Task: estimate the r2SCAN meta-GGA result for an O atom (bonded to 1 In and 3 Ga; to 3 Ga without the defect; 2.66 Å from the defect) at interstitial H (charge -1; as H on metal; nearest metals Ga at 1.5 Å, Zn at 2.7 Å, Ga at 2.8 Å, Ga at 3.0 Å and In at 3.0 Å) in reduced-density amorphous InGaZnO₄ (ρ = 5.24 g cm⁻³) (remark: not checked against measurements; a learned potential made the glass; usually not the lowest form at this charge; without the cell's charged background, about 0.2 eV higher per unit of positive charge; with the core hole its sign may differ).
Answer: initial-state O 1s binding-energy shift (relative to its element's mean in the defect-free film) 0.20 eV and initial-state O 1s binding-energy shift (relative to the same atom without the defect) -0.05 eV

Task: estimate the r2SCAN meta-GGA result for an O atom (of a hydroxyl; neighbours Zn at 1.99 Å (which has 4 O), Zn at 2.09 Å (4 O), Zn at 2.10 Å (4 O); H at 0.968 Å; 0.97 Å from the defect) at interstitial H (charge +1; as a hydroxyl; nearest metals Zn at 2.4 Å, Zn at 2.6 Å, Zn at 2.6 Å, Zn at 3.0 Å and Ga at 3.0 Å) in amorphous GaZnO_x (Ga/Zn = 1/5) (remark: not checked against measurements; a learned potential made the glass; without the cell's charged background, about 0.2 eV higher per unit of positive charge; with the core hole its sign may differ).
Answer: initial-state O 1s binding-energy shift (relative to its element's mean in the defect-free film) 1.23 eV and initial-state O 1s binding-energy shift (relative to the same atom without the defect) 2.17 eV

Task: estimate the r2SCAN meta-GGA result for an O atom (bonded to 2 Ga and 2 Zn; 3.87 Å from the defect) at an O vacancy holding one H (charge +1; as H on metal; the missing O was bonded to 3 Ga; nearest metals Ga at 1.8 Å, Ga at 2.0 Å, Ga at 2.3 Å, Zn at 3.2 Å and Ga at 3.3 Å) in amorphous Ga-Zn oxide (Ga:Zn = 2:1) (remark: not checked against measurements; a learned potential made the glass; without the cell's charged background, about 0.2 eV higher per unit of positive charge; with the core hole its sign may differ).
Answer: initial-state O 1s binding-energy shift (relative to its element's mean in the defect-free film) -0.13 eV and initial-state O 1s binding-energy shift (relative to the same atom without the defect) 0.01 eV

Task: estimate the r2SCAN meta-GGA result for an O atom (bonded to 3 Ga; 2.72 Å from the defect) at an O vacancy (charge +2; the missing O was bonded to 4 Ga; nearest metals Ga at 2.1 Å, Ga at 2.2 Å, Ga at 2.3 Å, Ga at 2.4 Å and Ga at 3.3 Å) in amorphous Ga2O3 (remark: not checked against measurements; a learned potential made the glass; without the cell's charged background, about 0.2 eV higher per unit of positive charge; with the core hole its sign may differ).
Answer: initial-state O 1s binding-energy shift (relative to its element's mean in the defect-free film) 0.37 eV and initial-state O 1s binding-energy shift (relative to the same atom without the defect) 0.33 eV

Q: What does r2SCAN meta-GGA give for an O atom (bonded to 2 Ga and 1 Zn; 3.88 Å from the defect) at interstitial H (charge -1; as a hydroxyl; nearest metals Zn at 2.5 Å, Ga at 2.5 Å, In at 2.7 Å, Ga at 2.8 Å and Ga at 2.8 Å) in amorphous oxide with a metal composition of In:Ga:Zn = 2:2:1 (remark: not checked against measurements; a learned potential made the glass; metals trap two of the electrons, and in HSE06 such forms are almost never as stable as charge +1; without the cell's charged background, about 0.2 eV higher per unit of positive charge; with the core hole its sign may differ)?
A: The initial-state O 1s binding-energy shift (relative to its element's mean in the defect-free film) is -0.01 eV and the initial-state O 1s binding-energy shift (relative to the same atom without the defect) is 0.02 eV.

Task: estimate the r2SCAN meta-GGA result for an O atom (bonded to 3 In; 2.93 Å from the defect) at an O vacancy holding one H (charge +1; as H on metal; the missing O was bonded to 4 In; nearest metals In at 2.0 Å, In at 2.4 Å, In at 2.5 Å, In at 2.6 Å and In at 3.2 Å) in amorphous InGaO_x (In/Ga = 3/1) (remark: not checked against measurements; a learned potential made the glass; without the cell's charged background, about 0.2 eV higher per unit of positive charge; with the core hole its sign may differ).
Answer: initial-state O 1s binding-energy shift (relative to its element's mean in the defect-free film) -0.25 eV and initial-state O 1s binding-energy shift (relative to the same atom without the defect) 0.02 eV

Task: estimate the r2SCAN meta-GGA result for an O atom (bonded to 2 Ga and 1 Zn; 2.91 Å from the defect) at an O vacancy holding two H (charge 0; as two H on metals; the missing O was bonded to 2 In and 1 Ga; nearest metals In at 1.8 Å, Ga at 1.8 Å, In at 2.3 Å, Ga at 3.1 Å and Ga at 3.2 Å) in amorphous oxide with a metal composition of In:Ga:Zn = 1:3:2 (remark: not checked against measurements; a learned potential made the glass; with the core hole its sign may differ).
Answer: initial-state O 1s binding-energy shift (relative to its element's mean in the defect-free film) -0.46 eV and initial-state O 1s binding-energy shift (relative to the same atom without the defect) 0.10 eV

Q: What does r2SCAN meta-GGA give for an O atom (bonded to 2 In and 1 Zn; to 2 In and 2 Zn without the defect; 2.99 Å from the defect) at an O vacancy holding one H (charge -1; as H on metal; the missing O was bonded to 2 In and 1 Zn; nearest metals Ga at 1.1 Å, Zn at 1.8 Å, Zn at 2.0 Å, In at 3.3 Å and Zn at 3.4 Å) in amorphous In-Ga-Zn oxide (In:Ga:Zn = 3:1:1) (remark: not checked against measurements; a learned potential made the glass; it may ionize in a larger cell; metals trap two of the electrons, and in HSE06 such forms are almost never as stable as charge +1; without the cell's charged background, about 0.2 eV higher per unit of positive charge; with the core hole its sign may differ)?
A: The initial-state O 1s binding-energy shift (relative to its element's mean in the defect-free film) is -0.01 eV and the initial-state O 1s binding-energy shift (relative to the same atom without the defect) is 0.10 eV.

Q: What does r2SCAN meta-GGA give for an O atom (bonded to 2 In and 2 Zn; 2.95 Å from the defect) at interstitial H (charge -1; as a hydroxyl; nearest metals Ga at 2.3 Å, Ga at 2.4 Å, Zn at 2.6 Å, Zn at 2.6 Å and Zn at 2.6 Å) in amorphous oxide with a metal composition of In:Ga:Zn = 2:1:1 (remark: not checked against measurements; a learned potential made the glass; it may ionize in a larger cell; metals trap two of the electrons, and in HSE06 such forms are almost never as stable as charge +1; without the cell's charged background, about 0.2 eV higher per unit of positive charge; with the core hole its sign may differ)?
A: The initial-state O 1s binding-energy shift (relative to its element's mean in the defect-free film) is -0.28 eV and the initial-state O 1s binding-energy shift (relative to the same atom without the defect) is -0.30 eV.

Task: estimate the r2SCAN meta-GGA result for an O atom (neighbours Zn at 1.96 Å (which has 4 O), In at 2.12 Å (4 O), In at 2.19 Å (6 O), In at 2.56 Å (6 O); 2.78 Å from the defect) at an O vacancy holding one H (charge +1; as H on metal; the missing O was bonded to 3 In; nearest metals In at 1.8 Å, In at 2.1 Å, In at 3.5 Å, In at 3.6 Å and In at 3.6 Å) in amorphous In-Zn oxide (In:Zn = 2:1) (remark: not checked against measurements; a learned potential made the glass; includes a lasting rearrangement of the glass; without the cell's charged background, about 0.2 eV higher per unit of positive charge; with the core hole its sign may differ).
Answer: initial-state O 1s binding-energy shift (relative to its element's mean in the defect-free film) 0.12 eV and initial-state O 1s binding-energy shift (relative to the same atom without the defect) 0.33 eV

Q: What does r2SCAN meta-GGA give for an O atom (bonded to 2 In, 1 Ga and 1 Zn; to 2 In, 2 Ga and 1 Zn without the defect; 2.37 Å from the defect) at an O vacancy (charge +2; the missing O was bonded to 2 In and 1 Ga; nearest metals In at 2.3 Å, In at 2.3 Å, Ga at 2.4 Å, Zn at 2.6 Å and Zn at 3.4 Å) in amorphous oxide with a metal composition of In:Ga:Zn = 4:2:3 (remark: not checked against measurements; a learned potential made the glass; without the cell's charged background, about 0.2 eV higher per unit of positive charge; with the core hole its sign may differ)?
A: The initial-state O 1s binding-energy shift (relative to its element's mean in the defect-free film) is -0.10 eV and the initial-state O 1s binding-energy shift (relative to the same atom without the defect) is 0.11 eV.

Task: estimate the r2SCAN meta-GGA result for an O atom (bonded to 3 In and 1 Ga; 3.37 Å from the defect) at an O vacancy (charge +2; the missing O was bonded to 3 In and 1 Zn; nearest metals In at 2.4 Å, In at 2.4 Å, In at 2.5 Å, Zn at 2.5 Å and Zn at 3.2 Å) in amorphous oxide with a metal composition of In:Ga:Zn = 4:1:1 (remark: not checked against measurements; a learned potential made the glass; without the cell's charged background, about 0.2 eV higher per unit of positive charge; with the core hole its sign may differ).
Answer: initial-state O 1s binding-energy shift (relative to its element's mean in the defect-free film) 0.27 eV and initial-state O 1s binding-energy shift (relative to the same atom without the defect) 0.08 eV